Simulation summary

Task: estimate the RPBE//rev-vdW-DF2 result for CH3CNC(CH2)CH2* → CH2C(CH2)NCCH2* + H* on Co/Si-terminated CoSi2(110) (remark: the surface itself rearranges).
Answer: reaction barrier measured from the adsorbed reactant 0.80 eV

Task: estimate the PBEsol result for wurtzite Al0.75Sc0.25N with Ca on 4.17% of the cation sites and Si on 4.17% of the cation sites (stress-free, one quasi-random Al32Sc12Si2Ca2N48 cell, uniform polarization reversal through the layered hexagonal structure) (remark: the same calculation in r2SCAN+rVV10 missed its lab check; real films switch at far lower fields).
Answer: intrinsic coercive field for forward switching, from the steepest slope of the energy path 15.3 MV/cm and intrinsic coercive field from the maximum slope of the switching path, backward 13.4 MV/cm

Task: estimate the r2SCAN result for interstitial Ge in amorphous Si$_{4}$O$_{5}$N$_{2}$ (charge +2, mean over cells' lowest sites) (remark: a learned potential made the glass).
Answer: net atomic charge of Ge from Bader analysis 1.23 e and N↑ − N↓ 0.0 Bohr magnetons

Q: What does r2SCAN+rVV10 give for the reaction BH3(g) → BH2* + H* (dissociative adsorption; BH2 goes to the Ge atom and H to the Sn atom) at neighbouring atoms of two dimers in one row (bare Ge and bare Sn) on clean Ge(001)-(2×1) surface (2.56 nm² cell) (remark: this method missed its lab check on barriers)?
A: The ΔE‡ (from the adsorbed state) is 0.94 eV and the E$_{TS}$ − E(separated reactants) is -0.54 eV.

Task: estimate the PBEsol on rescaled r2SCAN geometries result for F bound to the Mo vacancy in molybdenum monocarbide (MoC) (P-6m2) (F next to 5 Mo and 4 C, host C displaced off the lattice sites) (remark: not checked against measurements).
Answer: ZPE-uncorrected E$_{bind}$(F_i–vacancy) with attraction taken as positive 3.85 eV and E$_{b}$(F–vacancy) for interstitial F (positive = bound, incl. r²SCAN ZPE) 3.87 eV

Q: What does binary-encounter-Bethe (BEB) theory on Hartree-Fock orbitals with an ωB97M-V threshold give for gaseous Mo(C6H6)(CO) (name: (benzene)(carbonyl)molybdenum) (remark: not checked against measurements)?
A: The total EI cross section (8 eV) is 0.880 Å² and the total EI cross section (10 eV) is 2.44 Å².

Q: What does HSE06 ΔSCF on r2SCAN geometries give for an In atom (neighbours O at 2.07, 2.12, 2.20 and 2.23 Å; H at 1.78 Å; nearest metal Ga at 3.02 Å; 1.78 Å from the defect) at an O vacancy with one H 2.6 Å away (charge -1; as H on metal; the missing O was bonded to 3 In; the metals nearest to the vacant site are In at 1.5 Å, In at 2.0 Å, In at 2.3 Å, Ga at 3.1 Å and Zn at 3.2 Å) in a-InGaZnO (In:Ga:Zn = 2:3:1) (remark: not checked against measurements; a learned potential made the glass; metals trap two of the electrons, and in HSE06 such forms are almost never as stable as charge +1; without the cell's charged background, about 0.2 eV higher per unit of positive charge)?
A: The In 3d chemical shift in binding energy, referenced to the average of all In sites in the defect-free film is -0.49 eV.

Q: What does PBEsol at r2SCAN's lattice give for a Zn–C defect pair (ZnAl–CAl) in alpha-aluminum oxide (charge +1, C1 symmetry, local vibrational mode: the highest of 3, mainly a stretch of O-C) (remark: its lab check passed, but had no case like this)?
A: The harmonic wavenumber is 1435 cm-1.

Task: estimate the LAK on r2SCAN geometries result for an O atom (bonded to 2 Ga and 1 Zn at 1.88 to 2.00 Å) in amorphous Ga-Zn oxide (Ga:Zn = 5:1) (defect-free, quenched sample 8) (remark: such values missed their lab check; a learned potential made the glass).
Answer: ¹⁷O C_Q 5.17 MHz

Q: What does LAK on r2SCAN geometries give for an O atom (bonded to 1 In and 3 Zn at 1.95 to 2.25 Å) in a-InGaZnO (In:Ga:Zn = 3:2:1) (defect-free, quenched sample 7) (remark: such values missed their lab check; a learned potential made the glass; the sign means little, as η is near 1)?
A: The ¹⁷O C_Q is -1.98 MHz.

Task: estimate the ωB97M-V/SMD//B3LYP-D4 result for NH$_{3}$-induced splitting of SiF$_{3}$-OSiH$_{3}$ (SiO$_{2}$ model cluster) at its Si–O bond under aqueous conditions (3 further explicit waters, etchant at 1 mol/L, an alternative to the lowest path found, associative path) (remark: this method missed its lab check; rough, as a constrained structure stands in for a saddle).
Answer: maximum Gibbs energy rise from the reactants or any minimum to a later transition state at 25 °C 37.3 kJ/mol

Q: What does HSE06 ΔSCF on r2SCAN+rVV10 geometries give for a Cl atom (bonded to Hf of the surface) of reacted SiH3Cl (split into SiH3 (on O) and Cl (on Hf)) on amorphous HfO$_{2}$ with 6.7 OH groups/nm² (coverage 0.84 per nm²) (remark: its lab check passed, but had no case like this; one small patch, and a learned potential made the glass; other products may be lower)?
A: The BE(Cl 2p3/2) relative to E$_{vac}$ of the surface prior to adsorption (single-line experimental calibration) is 202.82 eV.